Calculated properties

r2SCAN+rVV10 gives a top Sc atom (originally bonded to 5 F) carrying 1 NH3 on ScF$_3$(100) (5-fold-coordinated site) (1.62 nm² cell) a Bader charge of the Sc atom of 2.26 e, a total Bader charge on the ligands of 0.10 e, an outward atomic displacement of Sc of 0.04 Å, a shortest bond length between the Sc atom and the surface of 2.00 Å and a CN of Sc to the surface (remaining bonds, excluding ligands) of 5.
DFT (r2SCAN) predicts that Sc on C's site in 3C-SiC in F-43m has a Q$_{Bader}$(Sc), q = +4 of 1.54 e, a Q$_{Bader}$(Sc), q = +3 of 1.45 e, a Q$_{Bader}$(Sc), q = +2 of 1.35 e and a Q$_{Bader}$(Sc), q = +1 of 1.27 e.
r2SCAN+rVV10 predicts that the reaction Sc (adatom) + Ga (top layer) → Sc (top layer) + Ga (adatom) (incorporation of an adatom) on clean GaN(10-10) (1.32 nm² cell) has a Bader charge of the Sc atom (as an adatom) of 1.46 e and a Bader charge of the Sc atom (in the top layer) of 1.89 e.
r2SCAN+rVV10 predicts that a top Sc atom (originally bonded to 5 O) carrying 2 HCOO (the surface has 2 H on its O atoms) on clean Sc$_2$O$_3$(111) slab with the bixbyite structure (1.67 nm² cell) (remark: a state may be metastable) has a Bader charge of the Sc atom of 2.05 e, a total Bader charge on the ligands of -1.62 e, an outward atomic displacement of Sc of 0.02 Å, a shortest bond length between the Sc atom and the surface of 1.92 Å and a CN of Sc to the surface (remaining bonds, excluding ligands) of 3.